{"formula": "SiH2Cl adsorbed on the Si-terminated TaSi2(10-12) surface pre-covered by 9.2 Cl nm⁻²", "case": "A = 1.53 nm²", "xc": "rev-vdW-DF2", "remark": "the surface itself rearranges; the layer rearranges into a higher form than its reference, and a lower one may exist; the layer has a lower arrangement that the search missed; may include a further rebuilding of the surface; the layer is metastable", "sum of net atomic Bader charges over the adsorbate [e]": 0.10, "work function shift upon adsorption [eV]": 0.07, "highest adsorbate normal-mode frequency (harmonic approximation) [1/cm]": 2207}
{"formula": "a-In-Ga-O (cation ratio In:Ga = 1:2)", "case": "O atom (bonded to 2 In and 1 Ga; 3.43 Å from the defect) at an O vacancy holding two H (charge 0; as two H on metals; the missing O was bonded to 1 In and 2 Ga; nearest metals Ga at 2.0 Å, Ga at 2.2 Å, In at 2.3 Å, Ga at 2.8 Å and Ga at 3.5 Å)", "xc": "r2SCAN", "remark": "not checked against measurements; a learned potential made the glass; with the core hole its sign may differ", "O 1s binding energy shift without final-state effects, relative to the O average in the defect-free film [eV]": -0.78, "ΔE_B(O 1s, initial state) with respect to the same site in the defect-free cell [eV]": 0.01}
{"formula": "N-doped Pca2₁ Hf0.5Zr0.5O2 with N substituting on 3.12% of the anion sublattice and compensating O vacancies on 1.56% of O sites", "case": "in-plane lattice fixed to the polar phase's (111) plane at 0% biaxial strain, most stable orientation of this phase, one Hf16Zr16O61N2 special quasirandom structure", "xc": "r2SCAN+rVV10", "volume per cation [Å^3]": 33.66, "in-plane film stress, averaged over the two in-plane directions (tensile > 0) [GPa]": 0.5}
{"formula": "bilayer WS2 (0° twist, sliding from AbA BcB to AbA CaC)", "case": "anion sites in capitals, lowest plane first, at a biaxial strain of +2%", "xc": "optB86b-vdW", "remark": "not checked against measurements; this method probably binds layers somewhat too strongly", "interlayer binding energy [meV/Å^2]": 24.45, "energy barrier for interlayer sliding [meV per unit cell]": 15.76, "E_barrier/A for interlayer sliding [meV/Å^2]": 1.742}
{"formula": "α-cristobalite SiO2(101) with a single-silanol density of 4.9 nm⁻²", "case": "reaction O-TaCl2(OH)2* + H2O → O-TaCl(OH)3* + HCl (co-reactant's ligand exchange; following O-H* + TaCl5 → O-TaCl4* + HCl and then O-TaCl4* + H2O → O-TaCl3(OH)* + HCl and then O-TaCl3(OH)* + H2O → O-TaCl2(OH)2* + HCl; the grafted Ta is bonded to one O and one OH of the surface), simulation cell of area 1.63 nm²", "xc": "rev-vdW-DF2//r2SCAN+rVV10", "remark": "not checked against measurements", "pre-reaction adsorption energy (negative = energetically favorable) [eV]": -0.79, "ΔE from infinitely separated reactants to infinitely separated products [eV]": 0.59, "ΔE_rxn (separated reactants → separated products, best site found) [eV]": 0.12, "ΔE_rxn from separated reactants to products still adsorbed on the surface [eV]": 0.04, "gaseous product desorption energy [eV]": 0.55}
{"formula": "AlN(10-10) with adsorbed NH2 (one per top Al) and H (one per top N)", "case": "reaction N-H* + SiCl4 → N-SiCl3* + HCl (first ligand exchange), surface supercell of 0.93 nm²", "xc": "r2SCAN+rVV10", "remark": "not checked against measurements", "ΔE_ads before reaction (negative if bound) [eV]": -1.01, "reaction energy after desorption of the gaseous product, relative to the separated reactants [eV]": -0.17, "reaction energy to the adsorbed product state, referenced to the separated reactants, before desorption [eV]": -0.63, "product desorption energy [eV]": 0.46}
{"formula": "Mn-substituted ZnO (P63mc, Zn-site dopant fraction 1.39%, dopant density 5.9×10²⁰ cm⁻³)", "case": "periodic dopants in charge state q = 0, undoped lattice parameters from r2SCAN, w/o SOC", "xc": "r2SCAN", "remark": "not checked against measurements; one dopant per cell can't show mixed charge states", "free carriers per dopant in the host bands": 0.00}
{"formula": "6-cation-layer rutile (P42/mnm) GeO2(101) slab in vacuum", "case": "cell: 2×1, cell area: 46 Å², HF uptake: 5 per face per cell", "xc": "r2SCAN+rVV10", "remark": "not checked against measurements; some molecules are loosely bound and turn easily; sensitive to the arrangement of H", "abs(E_vac(top face) − E_vac(bottom face)) [eV]": 0.52, "change in ionization potential relative to the bare film (from the bulk VBM, averaged over both surfaces) [eV]": 0.12}